DFT results

PW6B95-D3(BJ)//ωB97X-D3(BJ) run on gas-phase ligand-exchange reaction RhF₆ + Ga(CH₃)₃ → Rh(CH₃)F₅ + Ga(CH₃)₂F (remark: not checked against measurements; one step's saddle wasn't found in DFT) finished: transition-state enthalpy at 298 K relative to the separated reactants, quartet path, step 1 of 2 = -310.6 kJ mol⁻¹